First-principles data

At the r²SCAN level, Ba3MgPtO6 (R-3c, no. 167) shows an in-plane electron effective mass m*_ab of 7.4 m₀ and an electron effective mass m_e* along the c direction of 6.5 m₀.
At the r2SCAN+rVV10 level, Tl2CeNdS4 (P2/m, no. 10) shows an electron effective mass along a direction 13° from [10−1] of 3.3 m₀, an electron effective mass along the b axis of 4.5 m₀ and an electron effective mass along a direction 8° from [101] of 6.2 m₀.
According to r2SCAN+rVV10, C25H20N2O8 (P1, no. 1) has an electron effective mass along the b axis of 3.4 m₀ and an effective electron mass at 2° to the a direction of 18 m₀.
At the r²SCAN level, RaTeO3 (P21/m, no. 11) shows an effective electron mass at 2° to the a direction of 1.6 m₀, an electron effective mass along the b axis of 1.7 m₀ and an electron effective mass at 2° from c* of 16 m₀.
At the r2SCAN+U level, LiAgUCl6 (P-31c, no. 163) shows an in-plane electron effective mass m*_ab of 22 m₀ and an electron effective mass m_e* along the c direction of 22 m₀.
According to r2SCAN+rVV10, C15H14N2O (P-1, no. 2) has an electron effective mass along a direction 6° from [1−10] of 1.4 m₀, an electron effective mass along a direction 28° from [110] of 3.6 m₀ and an electron mass 6° off the c-axis of 14 m₀.
According to r2SCAN+rVV10, C10H8Br2Cl2CuN2 (P21/c, no. 14) has an electron effective mass along the b axis of 7.4 m₀, a m_e* along [10−1] of 13 m₀ and a conduction-band effective mass 23° off the bc-plane normal of 15 m₀.
At the r2SCAN+U level, Co3OF5 (Amm2, no. 38) shows an electron effective mass m_e* along the c direction of 8.9 m₀ and an electron effective mass along [100] of 42 m₀.
At the r²SCAN level, MnScInS3 (Pnma, no. 62) shows an electron effective mass along the b axis of 0.45 m₀, an electron effective mass along [100] of 1.7 m₀ and an electron effective mass m_e* along the c direction of 10 m₀.
According to r²SCAN, LiMo2SbO8 (C2/c) has an electron effective mass m_e* along the c direction of 1.4 m₀ and an electron effective mass along the b axis of 4.5 m₀.
According to r²SCAN, SrMgSF2 (P4mm) has an in-plane electron effective mass m*_ab of 0.51 m₀ and an electron effective mass m_e* along the c direction of 0.36 m₀.
At the r²SCAN level, CsHSO4 (P21/c, no. 14) shows an electron effective mass at 6° from c* of 0.48 m₀, an electron effective mass along the b axis of 0.51 m₀ and an effective electron mass at 6° to the a direction of 0.52 m₀.
According to r2SCAN+U, Rb2LiTiF6 (Immm, no. 71) has an electron effective mass along [100] of 12 m₀ and an electron effective mass along the b axis of 29 m₀.
At the r²SCAN level, NaMg3(HAsO4)2(AsO4) (C2/c) shows an electron effective mass along a direction 25° from [101] of 0.43 m₀, an electron effective mass along the b axis of 0.44 m₀ and an electron effective mass along a direction 9° from [10−1] of 0.48 m₀.
At the r2SCAN+rVV10 level, YBrCl2 (C2/m, no. 12) shows an electron effective mass along the b axis of 0.86 m₀, an electron effective mass along a direction 2° from [101] of 0.90 m₀ and an electron effective mass along a direction 6° from [10−1] of 3.0 m₀.
At the r2SCAN+rVV10 level, Mn2NbTe3 (P21/m, no. 11) shows an electron effective mass along the b axis of 0.52 m₀ and an electron effective mass m_e* along the c direction of 4.6 m₀.